Computed values

| crystal | symmetry | system | theory | remark | result |
|---|---|---|---|---|---|
| amorphous ternary oxide containing indium and gallium in a mole ratio of 1 to 5 | - | Ga atom (bonded to 5 O; 3.16 Å from the defect) at interstitial H (charge -1; as H on metal; nearest metals Ga at 1.9 Å, In at 1.9 Å, Ga at 3.0 Å, Ga at 3.2 Å and Ga at 3.5 Å) | r2SCAN meta-GGA | not checked against measurements; a learned potential made the glass; usually not the lowest form at this charge; without the cell's charged background, about 0.2 eV higher per unit of positive charge; with the core hole its sign may differ | initial-state Ga 1s core-level shift (CLS) from the mean Ga binding energy in the defect-free film -0.15 eV; Ga 1s BE shift (initial state only, same atom, defective minus pristine) -0.06 eV |
| a single Co adatom on Cu(100) with Co in a quarter of its top layer | - | - | transition-state theory on r2SCAN+rVV10 with PBEsol's prefactor | not checked against measurements; the program warned about an electronic state; the added element's arrangement is assumed | hopping rate per path in the easiest direction at 25 °C 7.0 s⁻¹; hopping rate per path in the easiest direction at 100 °C 1700 s⁻¹; hopping rate per path in the easiest direction at 250 °C 890000 s⁻¹; hopping rate per path in the easiest direction at 400 °C 2.9e+07 s⁻¹ |
| SiO2(101) (α-cristobalite, 4.9 single silanols/nm²) | - | band of the O-H stretch of weakly hydrogen-bonded OH bonded to Si (the higher in wavenumber of 2 such; one mode per cell) at the reacting site after the step O-Ru(C5H5)* + H2O + H2O → O-Ru(OH)* + CpH + H2O (earlier: RuCp2 binds at O-H and loses Cp as CpH), supercell cross-section 1.6 nm² | rev-vdW-DF2 | such values missed their lab check in r2SCAN+rVV10; the product may have lower forms | harmonic vibrational frequency 3590 1/cm |
| the gas-phase reaction MoCp2 + SiH3NHSiH3 → MoH(N(SiH3)2)Cp2 | - | second reactant: a molecular model of an imide bridge; surface modeled: silicon nitride | ωB97X-D3(BJ) | - | q_Hirshfeld(Mo) in the product 0.50 e |
| formation of Si(NH2)(SiH3)2(OP(O)(OH)2) and SiH3(NH2) from Si(NH2)(SiH3)2(NHSiH3) and H3PO4 in water | - | solutes in molecular (undissociated) form, 1 M in pure water, implicit solvation only | DLPNO-CCSD(T)/CBS//B3LYP-D4 plus ωB97M-V/SMD solvation | checked against only a few measurements | free-energy change ΔG from reactants to products at 25 °C -43.4 kJ mol⁻¹ |
| cluster of 5 zinc atoms on the molybdenum (110) surface with half a monolayer of oxygen ordered (2×1) in threefold hollow sites | - | most favorable adsorption geometry found, cluster unreacted with the surface | GGA-PBEsol | the same calculation in r2SCAN+rVV10 missed its lab check; a larger cell may hold a lower, longer shape; the flat form isn't level | cluster binding energy per atom vs. separated adatoms on the surface (positive = bound) 0.21 eV; excess energy per atom relative to the bulk metal 0.34 eV; Eb = (E_slab + n E_atom − E_cluster/slab)/n 1.25 eV; splitting energy into 3-atom + 2-atom adsorbed clusters -0.05 eV |
| H_fcc/Ru(0001) at θ_H = 1 | - | surface Ru atom (bonded to 2 H and 9 Ru; level with the adsorbate-free surface's top heavy atom; one of 3 alike) beside reacted Mo(NtBu)2(NMe2)2 (turned into C12H31MoN4 (with H from the slab, with no bond to the surface)), areal coverage of 0.63 per square nanometer | RPBE ΔSCF on r2SCAN+rVV10 geometries | its lab check passed, but had no case like this; other products may be lower | Ru 3d5/2 binding energy (referenced to the Fermi level, calibrated to one measured line) 279.72 eV; Ru 3d5/2 BE shift from the substrate signal -0.27 eV |
| clean Ti(0001) surface | - | surface Ti atom (bonded to 2 H and 9 Ti, and to C of the adsorbate; level with the adsorbate-free surface's top heavy atom) beside reacted SiMe2(NMe2)2 (split into C4H10NSi (on Ti), 2 × H (on Ti) and C2H6N (on Ti)), areal coverage of 0.84 per square nanometer | r2SCAN ΔSCF on r2SCAN+rVV10 geometries | its lab check passed, but had no case like this; other products may be lower | Ti 2p3/2 binding energy (referenced to the Fermi level, calibrated to one measured line) 453.83 eV; Ti 2p3/2 BE shift from the substrate signal 0.11 eV; Ti 2p3/2 initial-state shift vs. the substrate line 0.21 eV; final-state term of ΔEB(Ti 2p3/2) relative to the substrate peak -0.10 eV |
| a rearranged form of hydroxylated hexagonal La2O3(0001), with OH, after adsorbing 6.7 HCl per nm² | - | 1.20 nm² cell | r2SCAN+rVV10 | a rebuilt layer, which a real surface needn't reach; from a provisional projection | mean ICOHP in the starting surface of the oxygen–lanthanum back bonds that remain intact, surface O subsequently bonded to 1 added H -3.15 eV |
| α-Al2O3 | - | Mo substituting for Al, charge +2, spin 1/2, about C1 symmetry, nucleus: Al with 6 O at 1.84 to 1.96 Å, 3.32 Å from the atom with the most spin | PBEsol on HSE06 geometries | the isotropic part lacks core polarization | isotropic ²⁷Al HFCC 20.1 MHz; ²⁷Al dipolar hyperfine coupling b (A∥ = a_iso + 2b) 1.71 MHz |
| GaN(0001) terminated by OH on 75 % and H2O on 25 % of the top-layer Ga atoms | - | recoil ejection of H2O from the surface, H2O with 1 O-Ga bond to the surface given a translational kick straight out along the normal, its O starting 0.52 Å under the highest atom, in a 1.05 nm² cell at 0 K | PBEsol on r2SCAN geometries | not checked against measurements | single-point removal energy of neutral H2O with no geometry optimization 2.62 eV |
| rutile TiO2 | P42/mnm | Al on Ti's site next to F on O's site, charge -1, spin 1/2, about C1 symmetry, nucleus: Ti with 6 O at 1.88 to 2.06 Å, 2.89 Å from the atom with the most spin | PBEsol on HSE06 geometries | hardly checked against measurements for such a metal; the orbital term is left out, and may be large | ⁴⁷Ti anisotropic hyperfine coupling b (A∥ = a + 2b) 1.73 MHz |
| InGaZnO4 (amorphous, low density, 5.24 g/cm³) | - | O atom (bonded to 3 In and 1 Zn; 3.53 Å from the defect) at an O vacancy holding two H (charge 0; as two H on metals; the missing O was bonded to 1 In, 1 Ga and 1 Zn; nearest metals Ga at 1.7 Å, Zn at 2.0 Å, In at 2.6 Å, Zn at 3.0 Å and In at 3.6 Å) | r2SCAN meta-GGA | such values missed their lab check; a learned potential made the glass; includes a lasting rearrangement of the glass | ¹⁷O C_Q -2.40 MHz; EFG asymmetry parameter η 0.79 |
| Si3H8* → SiH3SiHSiH3* + H* on NbSi2(10-12), Si-terminated, 7.8 CH3O nm⁻² precoverage | - | cell cross-section 1.53 nm^2 | harmonic transition-state theory on optB88-vdW//rev-vdW-DF2 | the same calculation in rev-vdW-DF2 missed its lab check on clean surfaces' barriers; the surface itself rearranges; the barrier may be too low, as DFT didn't follow the whole path | log10 of the reactive sticking probability at 300 °C, assuming no blocking by the layer -16.7 |
| amorphous ternary oxide containing gallium and zinc in a mole ratio of 5 to 1 | - | O atom (bonded to 3 Ga at 1.88 to 1.92 Å), undefected host, quenched structure no. 6 | HSE06 on r2SCAN geometries | such values missed their lab check; a learned potential made the glass | ¹⁷O C_Q 6.69 MHz |
| ZnTe | F-43m | O on Te's site, neutral, O relaxed off the site, 1e20 defects/cm³ | PBEsol (partly with r2SCAN force constants) + T-matrix and Boltzmann transport | the same calculation in r2SCAN missed its lab check | average phonon-defect relaxation rate 1/τ at 0.5 THz, mass mismatch only 0.069 ns⁻¹; average phonon-defect relaxation rate 1/τ at 1 THz, mass mismatch only 1.3 ns⁻¹; average phonon-defect relaxation rate 1/τ at 1.5 THz, mass mismatch only 9.3 ns⁻¹; average phonon-defect relaxation rate 1/τ at 2 THz, mass mismatch only 31 ns⁻¹ |
| interstitial hydrogen near the 4H-SiC(11-20)/SiO2 interface | - | 2.2 Å deep in a-SiO2 from interface 1, 1 O bonded in charge state +1, 1 O bonded in charge state -1, EF = VBM of 4H-SiC, H2-molecule chemical potential | r2SCAN meta-GGA | one site in one model; includes a wider rearrangement of the stack; the defect moves or rebonds away from this site; its depth differs with its charge; not checked against measurements | defect formation energy in charge state +1 -3.77 eV |
| loss of one F atom from adsorbed Al(C2H5)F2 to the surface, forming Al(C2H5)F* and F*, on Al-terminated NiAl(100) | - | - | harmonic transition-state theory on optB88-vdW//rev-vdW-DF2 | the same calculation in rev-vdW-DF2 missed its lab check on barriers | log10 kf(200 °C) in s⁻¹ 8.8; log10 kf(300 °C) in s⁻¹ 9.5; log10 kf(400 °C) in s⁻¹ 10.0; lg(k_rev/s⁻¹) at 300 °C, site-normalised, unit coverages 9.4; log₁₀ of the surface reaction probability per collision from the gas phase at 300 °C 0.0 |
| clean (0001) surface of β-Si3N4 | - | O atom (in OH; bonded to H, and to Si of the surface; donating an H bond to N) of reacted HCOOH (split into OH (on Si) and CHO (on N and Si)), areal coverage of 0.67 per square nanometer | HSE06 ΔSCF on r2SCAN+rVV10 geometries | its lab check passed, but had no case like this; the surface is metastable, as it has a lower form; other products may be lower | O 1s binding energy (referenced to the vacuum level of the adsorbate-free surface, calibrated to one measured line) 537.45 eV |
| an As dangling bond (backed by two Ga and one In) with added OH near the interface of Al2O3 on In0.5Ga0.5As(110) | - | 0.6 Å into the In0.5Ga0.5As from interface 1, the upper (110) face of In0.5Ga0.5As against Al2O3 | TASK | one site in one model; one charge is only metastable; a lower structure may be missing; the passivant also bonds to other atoms; the passivant doesn't stay bonded at the defect; the defect moves or rebonds away from this site; a nearby site is lower; a lower state of another sort isn't counted; its depth differs with its charge; the same calculation in HSE06 missed its lab check | energy of the 0/-1 transition level relative to the valence-band edge of In0.5Ga0.5As -0.57 eV |
| HfZrO4 | Pc | C on O's site next to interstitial H, on the O site with 2 Hf + 1 Zr neighbours at a mean 2.11 Å, net spin 1 μB at charge +2 and 0 μB at charge +1, in a metastable form at charge +1 | HISS | it has rearranged away from the named sites; one charge is never the lowest (negative U); such values missed their lab check | free-to-bound emission linewidth at 0 K (electron capture in charge state +2) 0.58 eV |
| reaction Ni(EtCp)2* → Ni(cyclo[C(CHCH3)CHCHCHCH])(EtCp)* + H* on Ni/Si-terminated NiSi(111) precovered with 3.9 I per nm² | - | cell cross-section 1.54 nm^2 | harmonic transition-state theory on r2SCAN+rVV10//rev-vdW-DF2 | the same calculation in rev-vdW-DF2 missed its lab check on clean surfaces' barriers; the layer rearranges into a higher form than its reference, and a lower one may exist; any barrier to entering the layer is left out; may be too fast, as any rise to the separated fragments isn't counted | log10 of the reactive sticking probability at 300 °C, assuming no blocking by the layer -1.5 |
| aqueous cleavage of the Sn-O bond of Sn(OH)3-OIn(OH)2(H2O) (a cluster model of an oxide of In, Ga, Zn or Sn, such as IGZO or ITO) by HCl | - | 1 M pre-complexed etchant, +3 explicit H2O, new metal-ligand bond forms first | ωB97M-V/SMD//B3LYP-D4 | this method missed its lab check; the metal has fewer neighbors than in many solids, so may react far more easily than its film; the metal may hold too few waters; ωB97M-V's barriers on metals are below measured ones; forms with a further bridge, which can be much lower, were left out | Δ‡G at 25 °C (greatest increase from the reactants or any preceding local minimum) 50.4 kJ mol⁻¹; log10 of the pseudo-first-order Eyring rate constant per bond in s⁻¹ at 25 °C and 1 mol/L preassociated etchant 4.0 |
| Mo substituting for Al at the Σ11 (113)[1-10] symmetric tilt grain boundary in L12 Al3Sc | - | 0.9 solute atoms per nm² | r2SCAN meta-GGA | not checked against measurements | segregation energy relative to the equivalent site in bulk Al3Sc (negative if bound), most stable site -0.15 eV |
| Si0.5Ge0.5(100), with OH on each dimer's Si and H on its Ge, on alternate sides of the row | - | band of the Ge-H stretch of GeH bonded to Ge and two Si (one mode per cell) at the reacting site before the step O-H* + SiMe3(NMe2) → O-SiMe3* + HNMe2, 1.2 nm² cell | GGA-PBEsol | not checked against measurements; one random arrangement of the alloy; rough, from few k-points | IIR per cell (in-plane, x + y) 45 km/mol |
| gas-phase reaction ZrCl3(OPh) → ZrCl3 + OPh | - | - | a collision-limit estimate on r2SCAN-D4//PBE0-D3(BJ) | not checked against measurements | common logarithm of an upper bound on the high-pressure-limit rate constant in s⁻¹ at 200 °C -25.0; common logarithm of an upper bound on the high-pressure-limit rate constant in s⁻¹ at 300 °C -17.3; common logarithm of an upper bound on the high-pressure-limit rate constant in s⁻¹ at 400 °C -11.9 |
| Ni | Fm-3m | B step (close-packed, with a triangular microfacet) on the (111) surface, unreconstructed, one layer high, from the vicinal (331) surface with terraces 5.0 Å wide | LDA on rescaled PBEsol geometries | such dipoles came out smaller than the few measured ones | electric dipole moment of one repeat length of step (positive for work function change ΔΦ < 0) 0.150 D |
| amorphous In-Ga-Zn oxide (In:Ga:Zn = 5:1:6) | - | O atom (bonded to 1 Ga and 3 Zn; 2.75 Å from the defect) at an O vacancy holding two H (charge +2; as one H on metal and a hydroxyl; the missing O was bonded to 2 In and 1 Ga; nearest metals Ga at 1.8 Å, In at 2.3 Å, In at 2.4 Å, Zn at 3.4 Å and Zn at 3.7 Å) | r2SCAN meta-GGA | such values missed their lab check; a learned potential made the glass | ¹⁷O C_Q 1.91 MHz; EFG asymmetry parameter η 0.57 |
| Al/m-HfO2(-111) (single adatom, clean surface) | - | - | HSE06+D3(BJ)//r2SCAN+rVV10 | the same calculation in r2SCAN+rVV10 missed its lab check on metal adatoms | adatom adsorption energy, E_ads = E(slab+atom) − E(slab) − E(atom) -2.511 eV |
| Sc-doped InSb (F-43m, 4.5×10²⁰ cm⁻³, 3.12% of In sites substituted) | - | periodic doping, neutral charge state, lattice vectors held at pristine r2SCAN+rVV10 values, SOC off | TASK on r2SCAN geometries | not checked against measurements | number of mobile carriers per dopant in the bands of the host 0.00 |
| wurtzite AlN with Li on 2.08% of the cation sites and Ti on 4.17% of the cation sites | - | stress-free, one quasi-random Al45Ti2LiN48 cell, uniform polarization reversal through the layered hexagonal structure | HSE06 on r2SCAN+rVV10 geometries | - | theoretical electronic band gap (at the transition state) 3.18 eV |
| Zn2SnO4 (P4122) with Hf on 6.25% of the Zn sites (1.5×10²¹ cm⁻³) | - | periodic array of neutral dopants, site beside 6 O, at the undoped r2SCAN lattice, site symmetry 2, no spin-orbit coupling | r2SCAN meta-GGA | the same calculation in HSE06 missed its lab check; another form is close in energy, and other methods may prefer it | c-axis electron conductivity mass of the pristine host under equivalent rigid-band n-type doping 0.580 m_0; optical effective mass normal to c of the undoped host at the same electron density in the rigid-band approximation 0.596 m_0 |